SnSi3 (P3m1) by BLYP → computed Eg 0.00 eV
Au2ZnSnTe4 (I-42m), +3.38% shear strain between [110] and [001] by PBEsol → density of states at the Fermi level 0.207 states/eV per atom, E(ε) − E(0) 2.395 meV atom⁻¹, shear stress τ 0.745 GPa
In2MnO5 (Cmc21) by PBE+U → largest on-site spin moment 3.240 μ_B
Cs2O6IBr (Cm), -3% biaxial strain in the (001) plane by revPBE+D3(BJ) → E(ε) − E(0) 4.108 meV atom⁻¹, mean in-plane stress σ∥ (positive = tensile) -1.134 GPa
GaAl3N4 (P3m1), -1.5% biaxial strain in the (0001) plane by revPBE+D3(BJ) → reciprocal of the direction-averaged inverse hole effective mass 0.695 mₑ
SnGe3Si2N8 (Pm), +1.6% uniaxial strain along [100] by PBEsol → E(ε) − E(0) 1.376 meV atom⁻¹, uniaxial stress σ (positive in tension) 2.472 GPa
WMoS4 (P-6m2) by rev-vdW-DF2 → volume per atom 17.9 Å³/atom
HgFeAl4O8 (F-43m) by PBEsol → largest on-site spin moment 3.511 μ_B
hexagonal Rb3Sb (P63/mmc) by revPBE+D3 → lowest zone-center optical phonon frequency (negative if imaginary) 30.71 1/cm
ZrWC2 (Pmm2), -2% uniaxial strain along [001] by WC → electronic DOS in a window of about ±0.2 eV centered on the Fermi energy 0.739 states/eV per atom, mean Fermi velocity ⟨vF⟩ 3.005 10⁵ m/s
Pb2ScBiO6 (P4/mmm), at 3 GPa by PBE → lattice parameter a 4.169 Å, c-axis lattice parameter 8.287 Å, density 8.810 g/cm³, mean nearest-neighbor separation 2.210 Å, distance from bismuth to the closest atom in its first coordination shell 2.062 Å, longest Bi bond length in the first coordination shell 2.085 Å
PtPdSe4 (P21/c) by revPBE (remark: doubtful: the gap is so narrow that the bands may be crossed or inverted) → computed Eg 0.11 eV